single indium adatom on a bare RuAl(110) surface, unreacted with the surface
functional: r²SCAN+rVV10
remark: this method missed its lab check; the program warned about an electronic state; the slab's magnetism may be an artefact
energy released on adsorbing a free atom from vacuum (positive if exothermic): 3.52 eV

single tin adatom on a bare GaAs(110) surface, unreacted with the surface
functional: DFT-PBEsol
remark: the same calculation in r2SCAN+rVV10 missed its lab check; the program warned about an electronic state
energy released on adsorbing a free atom from vacuum (positive if exothermic): 2.89 eV

single antimony adatom on a bare NiAl(110) surface, unreacted with the surface
functional: RPBE
remark: the same calculation in r2SCAN+rVV10 missed its lab check
energy released on adsorbing a free atom from vacuum (positive if exothermic): 2.98 eV

Mg/hydroxylated α-Al2O3(0001) (single adatom, 15.3 bridging OH per nm²), unreacted with the surface
functional: rev-vdW-DF2
remark: the same calculation in r2SCAN+rVV10 missed its lab check
energy released on adsorbing a free atom from vacuum (positive if exothermic): 0.41 eV

single manganese adatom on a bare ZrN(100) surface, unreacted with the surface
functional: DFT-PBEsol
remark: the same calculation in r2SCAN+rVV10 missed its lab check
energy released on adsorbing a free atom from vacuum (positive if exothermic): 2.30 eV

iron adatom on rhodium (111), unreacted with the surface
functional: DFT-PBEsol
remark: the same calculation in r2SCAN+rVV10 missed its lab check
energy released on adsorbing a free atom from vacuum (positive if exothermic): 4.69 eV

a single Co adatom on bare Ge(100), with buckled dimers (p(2×2)), including any reaction with the surface
functional: DFT-PBEsol
remark: the same calculation in r2SCAN+rVV10 missed its lab check; may include a change of the surface itself; an atom lies within the surface; it reacts with the surface, and a lower structure may well be missing
energy released on adsorbing a free atom from vacuum (positive if exothermic): 5.64 eV

isolated Zn adatom on the clean (001) surface of tetragonal β-Mo2N-type W2N, unreacted with the surface
functional: DFT-PBEsol
remark: the same calculation in r2SCAN+rVV10 missed its lab check; the surface is metastable, as it has a lower form
energy released on adsorbing a free atom from vacuum (positive if exothermic): 2.01 eV

single niobium adatom supported on monolayer PtSe2 in the 1T phase, including any reaction with the surface
functional: r²SCAN+rVV10
remark: this method missed its lab check; an atom lies within the surface; includes a reaction with the surface
energy released on adsorbing a free atom from vacuum (positive if exothermic): 5.96 eV

single Pd atom adsorbed on the pristine β-Si3N4(0001) surface, unreacted with the surface
functional: r²SCAN+rVV10
remark: this method missed its lab check; the surface is metastable, as it has a lower form
energy released on adsorbing a free atom from vacuum (positive if exothermic): 4.34 eV

a single Fe adatom on Pt(111), unreacted with the surface
functional: RPBE
remark: the same calculation in r2SCAN+rVV10 missed its lab check
energy released on adsorbing a free atom from vacuum (positive if exothermic): 3.90 eV

single manganese adatom supported on monolayer SnS2 in the 1T phase, including any reaction with the surface
functional: r²SCAN+rVV10
remark: this method missed its lab check; it reacts with the surface, and a lower structure may well be missing
energy released on adsorbing a free atom from vacuum (positive if exothermic): 3.29 eV

single palladium adatom on a bare RuO2(110) surface, unreacted with the surface
functional: r²SCAN+rVV10
remark: this method missed its lab check; the slab's magnetism may be an artefact
energy released on adsorbing a free atom from vacuum (positive if exothermic): 2.61 eV

single Fe adatom on monolayer h-BN, unreacted with the surface
functional: rev-vdW-DF2
remark: the same calculation in r2SCAN+rVV10 missed its lab check
energy released on adsorbing a free atom from vacuum (positive if exothermic): 0.29 eV